First-principles data

| Formula | Symmetry | System | Functional | Atomic volume [Å3/atom] |
|---|---|---|---|---|
| Pb2ZrTiO6 | P4/mmm, #123 | - | PBEsol | 13 |
| YAlGa2N4 | I-4 | +0.8% uniaxial strain along [001] | r2SCAN | 13 |
| Mg2Zn3O5 | Immm | at 4 GPa | PBE | 11 |
| CdAl | R-3m, #166 | - | optB88-vdW | 21 |
| ε-CoSi | - | biaxially strained by +1.5% in the (111) plane | PET-MAD-S 1.6 (machine-learned potential) | 11 |
| Sn2Si3 | Imm2 | +0.5% biaxial strain in the (100) plane | MACE-MPA-0 (machine-learned potential) | 26 |
| GaAlP2 | P3m1 | - | r2SCAN | 20 |
| Sr2TiNbO6 | P4/mmm, #123 | biaxially strained by +0.8% in the (100) plane | r2SCAN | 13 |